At the PBEsol ΔSCF on r2SCAN+rVV10 geometries level, a surface Mg atom (bonded to 5 O, and to F of the adsorbate; 0.3 Å above the adsorbate-free surface's top heavy atom) beside reacted XeF2 (split into Xe (with no bond to the surface) and 2 × F (on Mg)) on bare MgO(100) (coverage 0.71 per nm²) (remark: its lab check passed, but had no case like this; its calibration, in a metal, may not carry over; other products may be lower) shows a BE(Mg 2p3/2) relative to E_vac of the surface prior to adsorption (single-line experimental calibration) of 53.75 eV.